{"compound": "dissociation of adsorbed SiFCH3 into SiCH3* and F* on Si-terminated t-WSi2(112) (tetragonal)", "method": "rev-vdW-DF2", "remark": "the surface itself rearranges", "length of the breaking Si-F bond in the transition state [Å]": 1.84, "ν‡ (magnitude of the imaginary frequency, fixed slab) [cm⁻¹]": 163, "Bader charge on the adsorbate in the transition state (net) [e]": -0.23, "zero-point energy contribution to the forward activation barrier [eV]": -0.03}
{"compound": "bixbyite indium oxide", "space_group": "Ia-3, no. 206", "system": "N_O–F_i, charge -1, spin 1/2, about C1 symmetry, nucleus: O with 4 In at 2.17 to 2.21 Å, 2.8 Å from the atom with the most spin", "method": "hybrid DFT (HSE06)", "remark": "a lower, rearranged state exists", "isotropic ¹⁷O hyperfine constant A_iso [MHz]": -11.9, "uniaxial hyperfine constant b of the oxygen-17 nucleus (A∥ = a + 2b) [MHz]": -6.49, "eQV_zz/h at the ¹⁷O nucleus [MHz]": 1.02, "η_Q": 0.09, "spin-up minus spin-down electron count in the atom's Voronoi cell [electrons]": 0.036, "spin-up minus spin-down s occupation in the atom's PAW sphere [electrons]": 0.002}
{"compound": "amorphous Al2O3 with 7.2 OH per nm²", "system": "reaction C6H6O3P* + H* → PhPO3H2 at a full inhibitor layer of phenylphosphonic acid (bound by PhPO3H2 + OH* → PC6H6O3* + H2O; 3.6 per nm²), 1.11 nm² cell", "method": "transition-state theory on ωB97M-V//r2SCAN+rVV10", "remark": "r2SCAN+rVV10 missed its lab check on layers' densities and losses; one patch of a glass that a learned potential made; other bonds change too; the loss may only thin the layer; the saddle may be that of another motion; the slab has a lower form; with estimated vibrations", "log10 of the net rate per site in s⁻¹ at 150 °C, ignoring competing reactions": -32.3, "log10 of the net rate per site in s⁻¹ at 250 °C, ignoring competing reactions": -22.6, "log10 of the net rate per site in s⁻¹ at 350 °C, ignoring competing reactions": -16.1, "log10 of the net rate per site in s⁻¹ at 450 °C, ignoring competing reactions": -11.4}
{"compound": "vacancy-compensated Gd-doped ZrO2 (monoclinic, P21/c) with 6.25% Gd on cation sites and 1.56% vacancies on O sites", "system": "clamped to the polar phase's (111) plane at +3% biaxial strain, in its own lowest orientation, one quasi-random Zr30Gd2O63 cell", "method": "DFT (r2SCAN)", "remark": "not checked against measurements", "mean static dielectric constant at fixed strain": 21.5, "zero-frequency out-of-plane permittivity, strain-clamped, with long axis roughly 55° and twofold axis roughly 55° from the film normal and the normal in the obtuse monoclinic angle": 21.5, "mean optical dielectric constant": 4.89, "lowest principal clamped static permittivity ε^S": 17.9, "middle principal static relative permittivity at fixed strain": 22.5, "highest principal static relative permittivity at constant strain": 24.2}
{"compound": "bare RuAl(110)", "system": "Cl atom (bonded to Al and 2 Ru of the surface) of reacted SiH3Cl (split into SiH (on Ru), 2 × H (on Ru) and Cl (on Al and Ru)), coverage 1.00 per nm²", "method": "RPBE ΔSCF on r2SCAN+rVV10 geometries", "remark": "its lab check passed, but had no case like this; other products may be lower", "Cl 2p3/2 XPS peak position on a Fermi-referenced binding-energy scale calibrated with one measured line [eV]": 198.92}
{"compound": "gas-phase ion-pair formation e⁻ + SnEt3Cl → SnEt3⁺ + Cl⁻ + e⁻", "method": "PBE0-D3(BJ)//ωB97X-D3(BJ)", "remark": "not checked against measurements", "E_th (thermochemical, 0 K) [eV]": 6.81}
{"compound": "amorphous form of InGaZnO4", "system": "O atom (bonded to 3 In and 1 Zn at 2.04 to 2.20 Å), defect-free, quenched sample 3", "method": "LAK on r2SCAN geometries", "remark": "such values missed their lab check; a learned potential made the glass", "¹⁷O quadrupole coupling constant (C_Q) [MHz]": 1.45}
{"compound": "gaseous toluene", "method": "ωB97M-V//ωB97X-D3(BJ)", "C 2p contribution to the orbital from which the electron is removed in vertical ionisation [%]": 94, "H 1s contribution to the orbital from which the electron is removed in vertical ionisation [%]": 4, "RMS radius of the vertically ionized orbital [Å]": 1.9}
{"compound": "the gas-phase ion-pair formation e⁻ + NbCl5(OH2) → NbCl4(OH2)⁺ + Cl⁻ + e⁻", "method": "ωB97M-V//ωB97X-D3(BJ)", "remark": "not checked against measurements", "E_th (thermochemical, 0 K) [eV]": 6.75}
{"compound": "lanthanum-doped wurtzite Al0.75Sc0.25N (8.33% of cation sites)", "system": "(0001) film at +1% biaxial strain, one quasi-random Al32Sc12La4N48 cell, single domain", "method": "r2SCAN+rVV10", "remark": "not checked against measurements", "C11 [GPa]": 261, "C12 [GPa]": 133, "C13 [GPa]": 117, "C33 [GPa]": 218, "C44 [GPa]": 88}
{"compound": "bare ruthenium(0001)", "system": "reaction HfCl4 → HfCl3* + Cl* at a full inhibitor layer of pyridine (bound by pyridine → pyridine*; 2.5 per nm²), less one molecule per cell,, 1.57 nm² cell, gas at 10 Pa", "method": "transition-state theory on optB88-vdW//r2SCAN+rVV10", "remark": "not checked against measurements; an unconfirmed saddle; the inhibitors move aside, over an unknown barrier; with estimated vibrations", "Arrhenius activation energy referenced to the adsorbed state at 250 °C [eV]": 0.85, "lg(k/s⁻¹) for the reaction starting from the adsorbed state, 250 °C": 4.9, "log10(k_rev/s⁻¹) at 250 °C": 4.6, "log10 of forward reaction events per site per second at 250 °C, disregarding the reverse reaction": 4.0}
{"compound": "vacant O site near the boundary between non-crystalline SiO2 and non-crystalline InGaZnO4", "system": "0.8 Å into the amorphous InGaZnO4 from interface 1, total charge +1, reaction: H in the O vacancy → the vacancy + H on a nearby anion", "method": "r2SCAN + transition-state theory with a kT/h prefactor", "remark": "one path at one site in one model; not checked against measurements", "log10(k_forward [s⁻¹]), ZPE included, at 125 °C": -12.5, "log10(k_forward [s⁻¹]), ZPE included, at 400 °C": -1.9}